Calculated properties

Compound	Space group	Case	Theory	Result
Mg2ScSbO6	R3	-	BEEF-vdW	Debye temperature ΘD from the average sound velocity 650.7 K
SnRhTe	P21/c, #14	-1.5% biaxial strain parallel to (010)	MACE-MPA-0 (machine-learned potential)	E_strain 4.818 meV atom⁻¹; mean in-plane stress σ∥ (positive = tensile) -2.295 GPa
Cu2Ni3Pt	P-3m1, #164	-	EAM (force field)	elastic stiffness constant C44 61.02 GPa; isotropic Poisson ratio (VRH) 0.330; longitudinal wave velocity of the polycrystalline aggregate 4.797 km s⁻¹; transverse wave speed cT in a polycrystalline solid 2.416 km s⁻¹; Debye temperature ΘD from the average sound velocity 358.4 K
ordered InP0.2As0.8	Imm2, #44	-	revTPSS	calculated band gap Eg 0.00 eV